Simulation summary

Formula  Space group  Theory  Remark  Formation energy [eV/atom]
DyAg3Ga2  P6/mmm  DFT-r2SCAN  doubtful  -0.22